## tetragonal In2AsP in P4/mmm, No. 123, 3 + 3 superlattice
GGA-PBEsol results
bulk modulus: 78 GPa

## tetragonal TaRh in P4/mmm, No. 123
SevenNet-l3i5 (machine-learned potential) results
bulk modulus: 243 GPa

## BaSrCaMg in P4mm, 1 + 1 superlattice
HSE06 results
bulk modulus: 15 GPa

## tetragonal Bi2VSbO8 in I-4, No. 82, 1 + 1 superlattice
SevenNet-l3i5 (machine-learned potential) results
bulk modulus: 119 GPa

## rhombohedral zirconium(IV) selenide in R3m, No. 160
optB88-vdW results
bulk modulus: 36 GPa

## monoclinic Sn2Ge2SeSTe2 in Pc, No. 7, 2 + 2 superlattice
MACE-MPA-0 (machine-learned potential) results
bulk modulus: 31 GPa

## rhombohedral Sc2GeTe in R-3m, No. 166
PET-OMat-S (machine-learned potential) results
bulk modulus: 63 GPa

## rhombohedral Nb4Pt in R-3m, No. 166
PET-MAD-S 1.6 (machine-learned potential) results
bulk modulus: 159 GPa

## Sr2Ag2Bi2Se3S3 in Pm, 1 + 1 superlattice
SevenNet-0+D3(BJ) (machine-learned potential) results
bulk modulus: 40 GPa

## monoclinic NiPtGe4 in P2/m, No. 10, 1 + 1 superlattice
GGA-PBEsol results
bulk modulus: 128 GPa

## tetragonal BaFeCoP2 in I-4m2, No. 119
GGA-PBEsol results
bulk modulus: 102 GPa

## monoclinic NiPtAu2Ag4 in Pc, No. 7, 2 + 2 superlattice
MACE-MPA-0 (machine-learned potential) results
bulk modulus: 113 GPa

## rhombohedral BaSrPb2Br2 in R-3m, No. 166, 2 + 2 superlattice
SevenNet-l3i5 (machine-learned potential) results
bulk modulus: 24 GPa

## CaF2-type nickel disilicide
LDA results
bulk modulus: 163 GPa

## trigonal InBiTeSe in P3m1, No. 156, 3 + 3 superlattice
PET-OMAD-S+D3(BJ) (machine-learned potential) results
bulk modulus: 45 GPa

## TiGaRuIr in P3m1, 3 + 3 superlattice
GGA-PBEsol results
bulk modulus: 242 GPa

## WFePt2 in P4/mmm
LDA results
bulk modulus: 286 GPa

## Y2H2ClI3 in P3m1
rVV10 results
bulk modulus: 30 GPa

## hexagonal Cu2SnBi in P-6m2, No. 187
PET-MAD-S 1.6 (machine-learned potential) results
bulk modulus: 81 GPa

## trigonal LuScSe2 in P-3m1, No. 164, 4 + 4 superlattice
PET-MAD-S 1.6 (machine-learned potential) results
bulk modulus: 88 GPa

## monoclinic FeCo2Ni2Pt in Cm, No. 8, 2 + 2 superlattice
EAM (force field) results
bulk modulus: 181 GPa

## trigonal NaAgCdS2 in P3m1, No. 156
GGA-PBEsol results
bulk modulus: 38 GPa

## orthorhombic Nb2V2PdIn in Cmmm, No. 65, 1 + 1 superlattice
PET-OMAD-S (machine-learned potential) results
bulk modulus: 158 GPa

## trigonal Ni2Sn2Al in P-3m1, No. 164
PET-OMat-S (machine-learned potential) results
bulk modulus: 86 GPa

## Ni2ZrTi in C2/m, 2 + 2 superlattice
PET-OMat-S (machine-learned potential) results
bulk modulus: 141 GPa

## orthorhombic MgFePd2 in Pmmm, No. 47
PET-OMat-S (machine-learned potential) results
remark: not the ground state
bulk modulus: 118 GPa

## cubic TaNbCr4 in F-43m, No. 216
SevenNet-l3i5 (machine-learned potential) results
bulk modulus: 225 GPa

## zinc-blende SiGe
WC results
bulk modulus: 82 GPa

## triclinic LaYFe2C4 in P1, No. 1, 1 + 1 superlattice
SevenNet-0 (machine-learned potential) results
bulk modulus: 151 GPa

## Cs2LuScTe4 in R-3m, 1 + 1 superlattice
PET-OMat-S+D3(BJ) (machine-learned potential) results
bulk modulus: 31 GPa

## tetragonal PtMn2Ni2 in P4/n, No. 85, 2 + 2 superlattice
PET-OMat-S (machine-learned potential) results
bulk modulus: 249 GPa

## hexagonal Fr2ZnCdAs2 in P-6m2, No. 187, 1 + 1 superlattice
vdW-DF-cx results
bulk modulus: 29 GPa